Computed values

ZrV3Ru4 (Im-3m, cubic)
functional: RPA@PBEsol
remark: doubtful: it includes the strain energy of another functional's geometry
E_mix (ref. VRu and ZrRu, both Pm-3m): 50.82 meV atom⁻¹

Zr3VRu4 (Im-3m, cubic)
functional: LDA (VWN)
remark: doubtful: it includes the strain energy of another functional's geometry
E_mix (ref. VRu and ZrRu, both Pm-3m): 92.68 meV atom⁻¹